Computed values

Zr2TiPd3GeSi2 (Imm2) / SevenNet-l3i5 (machine-learned potential) / K_0 134 GPa
YSc4Pd5 (P4/mmm), (110) surface, 9.4 Å film / HISS (remark: doubtful) / density of states N(E) averaged over approximately E_F ± 0.2 eV 0.522 states/eV per atom